Calculated properties

With DFT (r2SCAN), we obtain for GaVO4 [I41/amd] (on the lattice of ScVO4) a lowest zone-centre optic mode frequency (negative when imaginary) of -97.26 1/cm, an average high-frequency dielectric constant of 5.008, a polarization-averaged long-wavelength refractive index of 2.238 and a signed birefringence (nε − nω) of 0.053.